[DFT-r2SCAN] tetragonal NdNiSb2 (No. 129): density = 7.86 g/cm³, energy above competing phases = 44 meV/atom, states at Fermi level = 0.57 per eV per atom
[DFT-PBE] orthorhombic KTa3N5 (No. 63): density = 9.59 g/cm³, cohesive energy = 6.55 eV/atom, states at Fermi level = 0.35 per eV per atom
[DFT-PBE] orthorhombic AlZrTe (No. 63): density = 5.09 g/cm³, energy above competing phases = 175 meV/atom, cohesive energy = 4.57 eV/atom, states at Fermi level = 0.53 per eV per atom
[r2SCAN+rVV10] tetragonal In2ZrBr6 (No. 87): density = 4.70 g/cm³, energy above competing phases = 5 meV/atom, cohesive energy = 3.48 eV/atom
[DFT-r2SCAN] monoclinic GaAsO4 (No. 14): density = 6.08 g/cm³, energy above competing phases = 23 meV/atom, cohesive energy = 4.47 eV/atom; vs experiment: GaAsO4 (hexagonal, P3121): density 4.2 g/cm³ (calculated from X-ray cell)
[DFT-r2SCAN] tetragonal YNbSi (No. 129): density = 5.57 g/cm³, energy above competing phases = -37 meV/atom, cohesive energy = 5.79 eV/atom, states at Fermi level = 0.35 per eV per atom
[DFT-r2SCAN] monoclinic KLiCdO2 (No. 12): density = 4.33 g/cm³, energy above competing phases = 7 meV/atom, cohesive energy = 3.33 eV/atom
[r2SCAN+rVV10] CsLa3Sb2Te2 (P63/mmc): density = 5.63 g/cm³, energy above competing phases = 5 meV/atom, cohesive energy = 4.64 eV/atom
[DFT-r2SCAN] AcCo2Ge2 (I4/mmm): density = 8.76 g/cm³, energy above competing phases = -11 meV/atom, cohesive energy = 4.61 eV/atom, states at Fermi level = 0.57 per eV per atom
[r2SCAN+rVV10] delafossite AgScO2: density = 5.63 g/cm³, energy above competing phases = -24 meV/atom, cohesive energy = 5.80 eV/atom
[DFT-r2SCAN] orthorhombic NpGa2Si (No. 63): density = 8.93 g/cm³, cohesive energy = 4.11 eV/atom, states at Fermi level = 0.393 per eV per atom
[DFT-r2SCAN] tetragonal Ba2Ca2GeSbF (No. 107): density = 4.50 g/cm³, energy above competing phases = 3 meV/atom, cohesive energy = 3.91 eV/atom, states at Fermi level = 0.01 per eV per atom
[DFT-r2SCAN] monoclinic ZrSn3O8 (No. 3): density = 6.61 g/cm³, energy above competing phases = 35 meV/atom, cohesive energy = 5.49 eV/atom
[r2SCAN+rVV10] ilmenite-type CaSnO3: density = 5.18 g/cm³, energy above competing phases = 24 meV/atom, cohesive energy = 5.40 eV/atom; vs experiment: CaSnO3 (perovskite type, Pnma): density 5.572 g/cm³ (X-ray cell volume)
[DFT-r2SCAN] orthorhombic EuRu2C2 (No. 70): density = 9.10 g/cm³, energy above competing phases = -2 meV/atom, cohesive energy = 6.14 eV/atom, states at Fermi level = 0.36 per eV per atom
[r2SCAN+rVV10] Y2RuGa (P4/mmm): density = 6.88 g/cm³, energy above competing phases = 9 meV/atom, cohesive energy = 5.13 eV/atom, states at Fermi level = 0.44 per eV per atom
[DFT-r2SCAN] trigonal Ga2Hf5N6 (No. 164): density = 10.94 g/cm³, cohesive energy = 6.59 eV/atom, states at Fermi level = 0.215 per eV per atom
[DFT-r2SCAN] UCoSb2 (P4/nmm): density = 10.11 g/cm³, energy above competing phases = -13 meV/atom, cohesive energy = 4.27 eV/atom, states at Fermi level = 0.58 per eV per atom
[DFT-r2SCAN] monoclinic MoSbAs (No. 12): density = 8.52 g/cm³, energy above competing phases = 64 meV/atom, cohesive energy = 3.82 eV/atom, states at Fermi level = 0.21 per eV per atom
[DFT-r2SCAN] tetragonal LaPd2Zn2 (No. 139): density = 8.24 g/cm³, energy above competing phases = 33 meV/atom, cohesive energy = 3.68 eV/atom, states at Fermi level = 0.46 per eV per atom
[DFT-r2SCAN] tetragonal U2RuC2 (No. 139): density = 13.41 g/cm³, cohesive energy = 6.82 eV/atom, states at Fermi level = 0.52 per eV per atom
[DFT-r2SCAN] monoclinic NiCuZn (No. 10): density = 8.99 g/cm³, energy above competing phases = 17 meV/atom, cohesive energy = 3.49 eV/atom, states at Fermi level = 0.30 per eV per atom
[r2SCAN+rVV10] tetragonal BaSbO2I (No. 129): density = 5.88 g/cm³, cohesive energy = 4.32 eV/atom
[DFT-r2SCAN] tetragonal La2Sc2Ru3H2 (No. 139): density = 7.01 g/cm³, cohesive energy = 4.79 eV/atom, states at Fermi level = 0.56 per eV per atom